Q: What does B3LYP-D4/C-PCM give for the fourth transition state in the aqueous cleavage of the Ge-O bond of GeCl(OH)2-OGeH3 (a cluster model of GeO2) by F⁻ (3 further explicit waters, etchant at 1 mol/L, associative path; at this point: Ge-O breaks)?
A: The internuclear distance of the scissile Ge–O bond to the leaving group is 2.498 Å and the imag. freq. (abs. value) is 84 cm⁻¹.

Q: What does B3LYP-D4/C-PCM give for the second transition state of F⁻ attack on the GeO$_2$ model cluster GeCl(OH)$_2$-OGeH$_3$ in aqueous solution (Ge–O cleavage pathway) (3 further explicit waters, etchant at 1 mol/L, associative path; at this point: Ge-O forms)?
A: The internuclear distance of the scissile Ge–O bond to the leaving group is 1.819 Å, the imag. freq. (abs. value) is 75 cm⁻¹, the r(Ge–O, forming) is 2.722 Å and the attack angle relative to the bond to the leaving group is 77 °.

Q: What does B3LYP-D4/C-PCM give for the 2nd TS for Ge-O cleavage with HF$_2$⁻(aq) as the etching species and the Ge(OH)$_2$F-OGe(OH)$_3$ cluster standing in for GeO$_2$ (3 further explicit waters, etchant at 1 mol/L, associative path; at this point: Ge-F forms and H transfer)?
A: The internuclear distance of the scissile Ge–O bond to the leaving group is 1.845 Å, the imag. freq. (abs. value) is 83 cm⁻¹, the r(Ge–F, forming) is 2.647 Å and the attack angle relative to the bond to the leaving group is 77 °.

Task: estimate the B3LYP-D4/C-PCM result for the second intermediate in the aqueous cleavage of the Ge-O bond of GeF3-OGe(OH)3 (a cluster model of GeO2) by HF with H3O⁺ (3 further explicit waters, etchant at 1 mol/L, its parts already together, associative path; at this point: adduct).
Answer: internuclear distance of the scissile Ge–O bond to the leaving group 1.866 Å